## WSSe, 2D sheet
HSEsol results
calculated band gap: 2.40 eV

## In4PO4I [C2/m, no. 12]
r2SCAN+rVV10 results
density of states within about 0.2 eV of the Fermi level: 0.256 states/eV per atom